First-principles data

Task: estimate the r2SCAN result for AcNpTiO6 (P312).
Answer: hole effective mass in the ab plane 11 mₑ and c-axis hole effective mass 31 mₑ

Q: What does HSE06 give for C13H17ClN4O3 (P-1)?
A: The calculated bandgap is 3.2 eV.

Task: estimate the r2SCAN+rVV10 shifted to the HSE06 gap result for Cs4PdAs2S8 (P-1).
Answer: refractive index at 589 nm in a direction 34° from the a axis 2.09, 589 nm refractive index along an indicatrix axis inclined at 41° to b 2.10 and n at 589 nm along the indicatrix axis 38° from the crystallographic c axis 2.33

Q: What does r2SCAN give for LaY2Cu2Al7 (R-3m)?
A: The average interband ε₂ between 800 and 2500 nm is 29.